Computed values

formula, space group, functional, remark, energy of mixing from FeS and CoS in the P4/nmm structure [meV/atom]
tetragonal CoFeS2, P-4m2, DFT (r2SCAN), doubtful: it includes the strain energy of another functional's geometry, -31.52